Calculated properties

EuTe [F$\bar{4}$3m]; the free ion's multiplets; free-ion μ$_{eff}$ of the f ion at 300 K: 7.9 Bohr magnetons
SmTlPb$_{2}$ [Cmcm]; the free ion's multiplets; free-ion μ$_{eff}$ of the f ion at 300 K: 1.6 Bohr magnetons
LaEuO$_{2}$I$_{2}$ [P4mm]; the free ion's multiplets; free-ion μ$_{eff}$ of the f ion at 300 K: 3.1 Bohr magnetons
K$_{4}$Li$_{2}$Pr$_{4}$Bi$_{5}$ [P$\bar{3}$m1]; the free ion's multiplets; free-ion μ$_{eff}$ of the f ion at 300 K: 3.6 Bohr magnetons
EuZr$_{4}$S$_{5}$ [P$\bar{6}$m2]; the free ion's multiplets; free-ion μ$_{eff}$ of the f ion at 300 K: 7.9 Bohr magnetons
Rb$_{2}$LiEuCl$_{6}$ [Fm$\bar{3}$m]; the free ion's multiplets; free-ion μ$_{eff}$ of the f ion at 300 K: 3.1 Bohr magnetons
U$_{2}$RhC$_{2}$ [I4/mmm]; the free ion's multiplets; free-ion μ$_{eff}$ of the f ion at 300 K: 3.7 Bohr magnetons
Sm$_{2}$CuIn$_{3}$ [Pmm2]; the free ion's multiplets; free-ion μ$_{eff}$ of the f ion at 300 K: 1.6 Bohr magnetons
EuSiF$_{6}$ [R$\bar{3}$m]; the free ion's multiplets; free-ion μ$_{eff}$ of the f ion at 300 K: 7.9 Bohr magnetons
EuBO$_{3}$ [P2$_{1}$2$_{1}$2$_{1}$]; the free ion's multiplets; free-ion μ$_{eff}$ of the f ion at 300 K: 3.1 Bohr magnetons
SmGa2Al2 [I4/mmm]; the free ion's multiplets; free-ion μ$_{eff}$ of the f ion at 300 K: 1.6 Bohr magnetons
NaEuMo2O8 [C2/m]; the free ion's multiplets; free-ion μ$_{eff}$ of the f ion at 300 K: 3.1 Bohr magnetons
Ba$_{2}$EuBiO$_{6}$ [R$\bar{3}$]; the free ion's multiplets; free-ion μ$_{eff}$ of the f ion at 300 K: 3.1 Bohr magnetons
Tb$_{3}$Mg$_{11}$Ru$_{2}$ [P4/mmm]; the free ion's multiplets; free-ion μ$_{eff}$ of the f ion at 300 K: 9.7 Bohr magnetons
UB$_{4}$ [P4/mbm]; the free ion's multiplets; free-ion μ$_{eff}$ of the f ion at 300 K: 3.8 Bohr magnetons
TmMg$_{5}$Tl$_{3}$ [Amm2]; the free ion's multiplets; free-ion μ$_{eff}$ of the f ion at 300 K: 7.6 Bohr magnetons